{"compound": "hexagonal AuSrAs", "space_group": "P6̄m2, hexagonal", "system": "(112̄0) surface plane, 4.4 Å slab", "method": "HSE06", "computed minimum vertical band gap [eV]": 1.108}